First-principles data

α-cristobalite SiO₂(101) with 4.9 single Si-OH groups per nm², reaction O-H* + SiH2(NHtBu)2 → O-SiH2(NHtBu)* + tBuNH2 (first ligand exchange), 1.63 nm² supercell
functional: RPBE//r²SCAN+rVV10
remark: not checked against measurements
adsorption energy of the reactant before it reacts (negative values mean binding): 0.02 eV
E(separated products) − E(separated reactants): -0.77 eV
product-complex energy relative to the separated reactants (products adsorbed, not yet desorbed): -0.53 eV
desorption energy of the volatile product: -0.24 eV